Calculated properties

Compound & Space group & Functional & Mixing energy relative to PtCu₃ and PtCo₃ in the I4/mmm structure [meV/atom] & Poisson's ratio (Voigt–Reuss–Hill average) & Polycrystalline longitudinal sound velocity [km s⁻¹] & Transverse wave speed cT in a polycrystalline solid [km s⁻¹] & Elastic Debye temperature θD [K] \\
\hline
Pt₂Co₅Cu & Cmmm & PBEsol & 53.26 & 0.308 & 5.322 & 2.805 & 409.7 \\